| Compound | Space group | Case | Functional | Remark | Result |
|---|---|---|---|---|---|
| amorphous In-Zn mixed oxide with a molar In-to-Zn ratio of 1:3 | - | Zn atom (bonded to 4 O at 1.91 to 2.13 Å), defect-free, quenched sample 3 | DFT (r2SCAN) | such values missed their lab check; a learned potential made the glass | nuclear quadrupole coupling constant C_Q of ⁶⁷Zn 20.3 MHz; asymmetry ηQ of the quadrupole coupling tensor 0.72 |
| Au | Fm-3m | in shear on (001) along [110], other stresses relaxed | DFT (r2SCAN) | not checked against measurements; in r2SCAN an instability sets in before the peak | engineering shear strain at peak shear stress 14 % |
| OH-terminated amorphous HfO₂ (6.7 OH nm⁻²) | - | reaction O-[C4H12NSi]* + HfI4 → O-HfI3* + [C4H12NSi]I at a full inhibitor layer of bis(dimethylamino)dimethylsilane (bound by SiMe2(NMe2)2 + H* → SiC4H12N* + C2H7N; 1.7 per nm²), less one molecule per cell,, 1.19 nm² cell | ωB97M-V//r2SCAN+rVV10 | not checked against measurements; one patch of a glass that a learned potential made | transition-state energy referenced to the reactants at infinite separation -0.14 eV; barrier height measured from the adsorbed state 1.44 eV; reaction energy from the separated reactants to the adsorbed products -0.98 eV; overall energy change of reaction from isolated reactants to isolated products 0.02 eV |
| amorphous phase of In-Ga-Zn-O with 4:1:1 cation stoichiometry | - | O atom (bonded to 3 In and 1 Ga; 3.82 Å from the defect) at an O vacancy (charge +2; the missing O was bonded to 3 In and 1 Zn; nearest metals In at 2.4 Å, In at 2.4 Å, In at 2.5 Å, Zn at 2.5 Å and Zn at 3.2 Å) | DFT (r2SCAN) | such values missed their lab check; a learned potential made the glass | ¹⁷O C_Q 2.24 MHz; asymmetry ηQ of the quadrupole coupling tensor 0.20 |
| freestanding ZrO₂ membrane with (101) faces and 8 cation layers, derived from the polar oIII polymorph (Pca2_1) | - | polar axis c, at +1.5% biaxial strain, bare | PBEsol on r2SCAN+rVV10 geometries | not checked against measurements; includes the effect of the field from its faces' net charge; it may have no barrier to the lower form; only metastable | (E_slab − N·E_bulk)/(2A), with E_bulk at the same strain as the slab 1.716 J/m2; total energy referenced to the zero-strain bulk monoclinic phase (space group P21/c) 584.9 meV per cation |
| clean Co(0001) | - | surface Co atom (bonded to 9 Co, and to Mo of the adsorbate; 0.1 Å below the adsorbate-free surface's top heavy atom) beside intact adsorbed MoO2Cl2, coverage 1.19 per nm² | RPBE ΔSCF on r2SCAN+rVV10 geometries | its lab check passed, but had no case like this; partly dissociated, with a bond stretched by over 18%; its calibration, in a metal, may not carry over; at best metastable, as a reacted form is lower; about the mean of a spin-split line | Co 2p3/2 BE (vs. EF, one-point calibration to experiment) 778.28 eV |
| clean W(110) | - | C atom (in C8H23N4Ti; bonded to 2 H and N, and to 3 W of the surface; one of 2 alike) of reacted Ti(NMe2)4 (split into C8H23N4Ti (on W) and H (on W)), coverage 0.88 per nm² | PBEsol ΔSCF on r2SCAN+rVV10 geometries | not checked against measurements; other products may be lower | C 1s binding energy shift with respect to C bound to 3 H and one N in gas-phase TDMAT (work function of the adsorbate-free surface added) -0.29 eV |
| the gas-phase reaction PH2(NEt2) → PH + HNEt2 | - | - | ωB97M-V//PBE0-D3(BJ) | not checked against measurements; the products need a change of spin | enthalpy of activation, ΔH‡, at T = 298 K for one step 213.1 kJ/mol; one-step free-energy barrier, ΔG‡, at T = 298 K and p = 1 bar 214 kJ/mol; one-step free-energy barrier, ΔG‡, at T = 500 K and p = 1 bar 214 kJ/mol; one-step free-energy barrier, ΔG‡, at T = 700 K and p = 1 bar 214 kJ/mol |